Calculated properties

r2SCAN meta-GGA run on barium palladium copper silicide (Ba2Pd6CuSi) [C2/m] finished: interband ε2 (3 eV) = 11, interband ε2 (5 eV) = 4.7
r2SCAN meta-GGA run on Cr-Pt-Zn compound CrPt6Zn [P4/mmm] finished: states at Fermi level with spin-orbit coupling = 1.16 per eV per atom, cohesive energy with spin-orbit coupling = 4.82 eV/atom
r2SCAN meta-GGA run on Ba4NiGa3 [Pmm2] finished: interband ε2 (3 eV) = 9.1, interband ε2 (5 eV) = 3.9
r2SCAN+rVV10 run on CsGd2CuSeS3 [Cmcm] finished: field gradient Vzz (Cs) = 5.13 ×10²¹ V/m², field gradient's asymmetry (Cs) = 0.77, quadrupole coupling size (Cs) = 0.426 MHz, highest NQR line (Cs) = 0.085 MHz, field gradient Vzz (Gd) = 3.61 ×10²¹ V/m², field gradient's asymmetry (Gd) = 0.62
r2SCAN meta-GGA run on bismuth scandium oxide (BiScO4) [P2/c] finished: electron density of states mass = 0.44 m_e, effective density of conduction states at 300 K = 7.4e+18 per cm³, distance to the next conduction band = 1.43 eV, hole mass = 3.1 m_e, hole density of states mass = 5.5 m_e, effective density of valence states at 300 K = 3.2e+20 per cm³
r2SCAN+rVV10 run on Ag2HgGeSe3S [Cm] finished: hydrostatic bulk modulus = 43.3 GPa
r2SCAN meta-GGA run on La-Zr-Zn compound LaZr2Zn [P4mm] finished: electrons per atom (filled shells, Zn 3d) = 9.9, band centre from the Fermi level (filled shells, Zn 3d) = -7.35 eV
r2SCAN+rVV10 run on C16H10CuF6N2O2 [P-1] finished: formation energy = -0.47 eV/atom